Calculated properties

We ran r²SCAN+rVV10 on Au1 I2 La1 in C2/m, monoclinic and found that its bulk modulus K is 25 GPa.
When O4 P1 Tl3 in P6$_{3}$, hexagonal is calculated with r²SCAN+rVV10, the bulk modulus K is 19 GPa.